formula; symmetry; case; functional; mean atomic volume [Å³/atom]
Y2MoN2O2; P-6m2; -; PET-OMat-S (machine-learned potential); 14.0
TiVGe2Si2; C2; -; DFT-PBEsol; 14.0
MoWNb; P3m1; under an applied pressure of 2 GPa; DFT-PBE; 16.4
MoTaS3Se; P3m1; (0001)-plane biaxial strain: +0.5%; rev-vdW-DF2; 19.4